compound; space group; system; functional; result; observed
Al5As4Sb; R3m; -; HISS+SOC; "calculated lowest direct band-gap energy E_dir 1.782 eV; harmonic average of the effective mass of holes over crystal directions 0.274 m_e"; -
SnPbSSe; R3m; +0.8% (0001) biaxial strain; PBE0-1/3; "calculated lowest direct band-gap energy E_dir 1.030 eV; strain energy per atom 0.241 meV/atom; mean in-plane stress (negative in compression) 0.365 GPa"; -
t-zirconia; -; +2% (100) biaxial strain, out-of-plane dimension fixed; evGW0@PBEsol; calculated lowest direct band-gap energy E_dir 6.013 eV; ZrO2 (tetragonal, P42/nmc): smallest direct gap 5.87 eV (film, nanostructure, 5 nm layers in Al2O3 nanolaminate, Al2O3 absorption subtracted, optical transmission and reflection)
Al4Se3S3; Cm; -0.5% uniaxial strain along [001]; HSE06+D3(BJ); "calculated lowest direct band-gap energy E_dir 2.315 eV; strain energy per atom 0.180 meV/atom; σ (uniaxial, tension positive) -0.569 GPa"; -
ScAlN2; I41/amd; +1.5% biaxial strain in the (001) plane, other dimensions held; hybrid DFT (HSE06); calculated lowest direct band-gap energy E_dir 2.183 eV; -
BaZrO3; I4/mcm; -3% biaxial strain in the (001) plane; hybrid DFT (HSE06); calculated lowest direct band-gap energy E_dir 5.072 eV; unstrained BaZrO3 (cubic perovskite, Pm-3m): smallest direct gap 5.3 eV (Gamma-Gamma)
ilmenite-type lithium niobate; R-3; +1% (0001) biaxial strain, out-of-plane dimension fixed; hybrid DFT (HSE06); calculated lowest direct band-gap energy E_dir 5.477 eV; unstrained LiNbO3 (R3c): smallest direct gap 4.0 eV (single crystal, 298 K, direct transition)
Al4As3Bi; P-43m; -; QSGW; calculated lowest direct band-gap energy E_dir 1.153 eV; -